Compound  Space group  Case  Theory  Remark  Result
CuCoPtS4  Imma  conduction-band electrons  HSE06+SOC  -  Seebeck coefficient at 900 K and a carrier concentration of 1e+18 cm⁻³ -676 μV K⁻¹; Seebeck coefficient at 900 K and a carrier concentration of 1e+19 cm⁻³ -495 μV K⁻¹; Seebeck coefficient at 900 K and a carrier concentration of 1e+20 cm⁻³ -302 μV K⁻¹; Seebeck coefficient at 900 K and a carrier concentration of 1e+21 cm⁻³ -136 μV K⁻¹
V3Co2Pt2  Cmmm  -  r2SCAN  -  density of electronic states at ε_F 0.76 per eV per atom
AlF3 (10-14)/PbS (110) heterointerface  -  -  r2SCAN+rVV10 with HSE06 band edges  this method missed its lab check  conduction-band edge of AlF3 above that of PbS 3.55 eV
ScCoRhIn  F-43m  -  r2SCAN  -  mean spins by Hirshfeld partitioning (Co) 1.32 μB
AmPt  Cmcm  -  r2SCAN  -  V_zz at the Pt nucleus 15.8 ×10²¹ V/m²; EFG asymmetry parameter η at the Pt site 0.01
La5In2  Ibam  -  r2SCAN  -  V_zz at the In nucleus 3.10 ×10²¹ V/m²; EFG asymmetry parameter η at the In site 0.44; In quadrupolar coupling constant C_Q (absolute value) 57.8 MHz; highest In NQR frequency 9.48 MHz
BaSr2Ga2  Cmc21  -  r2SCAN+rVV10  -  N_5d(E_F) of Ba in states/(eV·Ba atom) 0.60; N_4d(E_F) of Sr in states/(eV·Sr atom) 0.44; N_4s(E_F) of Ga in states/(eV·Ga atom) 0.012; N_4p(E_F) of Ga in states/(eV·Ga atom) 0.49
LuAl3C3  P63/mmc  -  r2SCAN+SOC  The undoped crystal's own electrons and holes change the coefficient by 10 μV/K or more up to 10¹⁹ per cm³ at 600 K and up to 10²⁰ at 900 K, and the second set's often at heavier doping and lower temperature too. Those values, of which some even have their sign reversed, hang on the gap, and on giving electrons and holes the same relaxation time. r2SCAN usually makes a gap too narrow. HSE06 gives these bands a gap of 0.70 eV  undoped Seebeck coefficient α at 900 K (scattering rate ∝ DOS) 4 μV K⁻¹